formula & symmetry & method & result \\
\hline
Hf2IClBr4 & Pm, #6 & rVV10 & bulk elastic modulus 18 GPa \\
Sr2CaSbBr2Cl & P4/mmm & MS1 & formation energy per atom -1.92 eV per atom \\